DFT results

r2SCAN meta-GGA gives Y5CuAl4 [P4/mmm, no. 123] a PDOS(E_F) of yttrium 4d orbitals per eV per atom of Y of 0.82, a PDOS(E_F) of copper 3d orbitals per eV per atom of Cu of 0.30 and a PDOS(E_F) of aluminum 3p orbitals per eV per atom of Al of 0.27. r2SCAN+U gives Tl2CaFe3F12 [C2/m, no. 12] an absolute difference between majority- and minority-spin VBM energies of 1.75 eV and a spin splitting between the conduction band edges of 0.01 eV. r2SCAN meta-GGA gives lithium calcium phosphate [P31c, no. 159] a mean Li Bader volume of 3.0 Å3, a mean Ca Bader volume of 12.1 Å3, a mean P Bader volume of 2.8 Å3 and a mean O Bader volume of 15.8 Å3. r2SCAN meta-GGA gives La2ScPt3Ge4 [P-4m2, no. 115] a L* of 73, a CIELAB a* of 4, a CIELAB yellow-blue coordinate b* of -1 and a C* value in CIELAB color space of 4. r2SCAN meta-GGA gives FeNi14Si [P4/mmm] a worst-axis ρ_0λ of 10.6 ×10⁻¹⁶ Ω m² and a spin polarization of the current of 67 %. r2SCAN meta-GGA gives Mg2Pd6B [Fm-3m, no. 225] a PDOS(E_F) of palladium 4d orbitals per eV per atom of Pd of 0.13 and a PDOS(E_F) of boron 2p orbitals per eV per atom of B of 0.23. r2SCAN meta-GGA gives MgIn6Bi [C2/m] a shear modulus G of 10.4 GPa, an elastic modulus of 28.5 GPa, a lateral contraction ratio ν of 0.37, a crystallographic density D_x of 6.67 g/cm3, a K of 36.2 GPa and a Ranganathan–Ostoja-Starzewski anisotropy index of 1.1. r2SCAN meta-GGA gives Co4NiIr4 [I4/mmm, no. 139] an ω_p of 2.68 eV, an rms electron group velocity at E_F of 1.88 ×10⁵ m/s, a resistivity–mean free path product (ρλ) of 14.2 ×10⁻¹⁶ Ω m², a smallest intraband plasma frequency of 2.63 eV, a maximum Drude plasma frequency of 2.78 eV and a resistivity × MFP along the best axis of 12.7 ×10⁻¹⁶ Ω m².